| Formula | Case | Theory | Remark | E⊥ of the departing fragment at 79.3 fs [eV] | E⊥ of the departing fragment at 97.3 fs [eV] | E⊥ of the departing fragment at 119.8 fs [eV] | E⊥ of the departing fragment at 145.3 fs [eV] | E⊥ of the departing fragment at 172.3 fs [eV] | E⊥ of the departing fragment at 196.3 fs [eV] |
|---|---|---|---|---|---|---|---|---|---|
| amorphous HfO2 with an OH surface density of 6.7 per nm² | recoil ejection of Hf from the surface, kick along the outward normal to the Hf atom, which has 7 Hf-O bonds to the surface and lies 4.27 Å below the highest atom, 1.19 nm² cell at 0 K, one trajectory after a recoil of 27.55 eV, the departing fragment being the kicked atoms with any ligands that hung on them, less any that have broken away | r2SCAN molecular dynamics | a learned potential made the glass | 9.62 | 5.08 | 3.81 | 3.29 | 3.69 | 3.78 |